Calculated properties

Calculations on AcS3Sb (No. 11) with r²SCAN+rVV10 shifted to the HSE06 gap yield a refractive index in the long-wavelength limit of 2.68, an electronic contribution to the dielectric constant of 7.19, a 589 nm refractive index of 2.90, a double refraction at long wavelengths of 0.278, a birefringence at 589 nm of 0.414 and a direct absorption onset at α = 1 μm⁻¹ of 2.82 eV.

Calculations on CuIrS2 (No. 166) with DFT-r2SCAN yield an average atomic basin volume of copper from Bader analysis of 20.3 Å³, an average atomic basin volume of iridium from Bader analysis of 15.8 Å³ and an average atomic basin volume of sulfur from Bader analysis of 18.7 Å³.

Calculations on Sr15Pd5O24 (C2) with DFT-r2SCAN yield a calculated Eg of 1.42 eV.

Calculations on C10H10N2O8 (P-1) with DFT-HSE06 yield a calculated smallest direct band-gap energy Eg,dir of 3.52 eV and a calculated band gap including spin-orbit coupling of 3.50 eV.